DFT results

We ran r²SCAN+rVV10 on SiMe3(OH) adsorbed on α-cristobalite SiO2(101) with 2.4 OSiMe3 and 2.4 OH per nm² (coverage 0.61 × 10¹⁴ cm⁻², molecular state) (remark: distant slab atoms move, so it may depend on the cell's size; one of several forms of this termination) and found that its shortest O-H···O hydrogen bond length, from surface H to acceptor O is 1.79 angstrom, its largest Δr(Si–O) upon adsorption is 0.013 angstrom and its largest Δr(O–H) upon adsorption is 0.011 angstrom.
When HF on OH/H-terminated Si(100)-(2×1), one of each per dimer, with the OH groups all on one side of the dimer row (coverage 0.85 × 10¹⁴ cm⁻², molecular state) is calculated with r²SCAN+rVV10, the shortest hydrogen bond donated by the adsorbate's F-H group, H···O distance is 1.53 angstrom and the largest Δr(F–H) upon adsorption is 0.047 angstrom.
We ran r²SCAN+rVV10 on tBuCOOH adsorbed on β-Si3N4(0001) with 6.0 NH2 and 6.0 NH per nm² (coverage 0.67 per nm², intact) and found that its shortest hydrogen bond donated by the adsorbate's O-H group, H···N distance is 1.58 angstrom, its largest Δr(O–H) upon adsorption is 0.077 angstrom and its largest Δr(C–O) upon adsorption is -0.035 angstrom.
When SiCl4-adsorbed hydroxylated α-Al2O3 (0001) surface, 15.3 bridging OH groups/nm² (coverage 0.73 × 10¹⁴ cm⁻², molecular state) is calculated with r²SCAN+rVV10, the shortest H···Cl hydrogen-bond distance (surface O-H donor) is 2.55 angstrom and the largest Δr(Si–Cl) upon adsorption is 0.007 angstrom.
We ran r²SCAN+rVV10 on SO2 adsorbed on TiN(111) with a full monolayer of NH at the next N lattice sites (coverage 1.08 × 10¹⁴ cm⁻², molecular state) (remark: an idealized termination) and found that its shortest H···O hydrogen-bond distance (surface N-H donor) is 2.01 angstrom and its largest Δr(S–O) upon adsorption is 0.037 angstrom.
When SiMe3(OMe) adsorbed on amorphous Si2N2O with 1.7 NH2, 3.4 OH and 3.4 NH per nm² (coverage 0.85 × 10¹⁴ cm⁻², molecular state) is calculated with r²SCAN+rVV10 (remark: one small patch, and a learned potential made the glass; the surface is metastable, as it has a lower form), the shortest O-H···O hydrogen bond length, from surface H to acceptor O is 1.85 angstrom, the largest Δr(Si–O) upon adsorption is 0.025 angstrom and the largest Δr(C–O) upon adsorption is 0.017 angstrom.